Calculated properties

crystal; symmetry; theory; result
Pd6PtGa2; Fmmm; r²SCAN; density of states at the Fermi energy 0.44 per eV per atom
orthorhombic LiRbS3Zr; No. 63; r²SCAN; average electron effective mass 0.61 m0
monoclinic AcAlH8Na2; No. 10; r²SCAN; "avg. Bader charge (Na) 0.84 e; avg. Bader charge (Ac) 2.03 e; avg. Bader charge (Al) 2.33 e; avg. Bader charge (H) -0.76 e"
monoclinic Co2Cs2O6Pa; No. 11; HSE; "calculated smallest direct gap 2.89 eV; calculated Eg (with SOC) 2.38 eV"